| compound | space group | case | functional | result |
|---|---|---|---|---|
| Mg2LaHgP3 | P63/mmc | +2.4% uniaxial strain along [11-20] | CHGNet 0.3.0 (machine-learned potential) | lowest optical phonon at the zone centre (negative if imaginary) 17.71 cm⁻¹ |
| AgZnIn | F-43m | - | DFT-PBEsol | lowest optical phonon at the zone centre (negative if imaginary) 111.2 cm⁻¹; electron-phonon coupling constant λ 0.692; electrons' mean free path at 300 K 8.902 nm |
| Sr₄SSe₃ | No. 123 | - | DFT-PBEsol | lowest optical phonon at the zone centre (negative if imaginary) 50.02 cm⁻¹; mean electronic relative permittivity 5.258; long-wavelength refractive index (mean over directions) 2.293; birefringence (extraordinary less ordinary index) -0.002 |
| Al₃In₂N₅ | No. 166 | under an applied pressure of 7.5 GPa | DFT-r2SCAN | lowest optical phonon at the zone centre (negative if imaginary) 96.68 cm⁻¹; mean lattice thermal conductivity at 300 K 16.43 W/(m K); lattice thermal conductivity across the c axis at 300 K 18.28 W/(m K); lattice thermal conductivity along the c axis at 300 K 12.72 W/(m K); mean lattice thermal conductivity at 300 K with a single isotope of each element 16.45 W/(m K) |
| ThSF₂ | No. 59 | - | DFT-HSE06 | lowest optical phonon at the zone centre (negative if imaginary) 69.61 cm⁻¹ |
| Zn₄MgSe₂Te₃ | No. 160 | - | DFT-HSE06 | lowest optical phonon at the zone centre (negative if imaginary) 28.92 cm⁻¹ |
| strontium orthostannate | No. 64 | under an applied pressure of 10 GPa | DFT-HSE06 | lowest optical phonon at the zone centre (negative if imaginary) 48.41 cm⁻¹ |
| HfBa₂S₂Se₂ | No. 139 | - | DFT-PBEsol | lowest optical phonon at the zone centre (negative if imaginary) 58.75 cm⁻¹; mean lattice thermal conductivity at 300 K 1.889 W/(m K); lattice thermal conductivity across the c axis at 300 K 2.222 W/(m K); lattice thermal conductivity along the c axis at 300 K 1.222 W/(m K); mean lattice thermal conductivity at 300 K with a single isotope of each element 1.898 W/(m K) |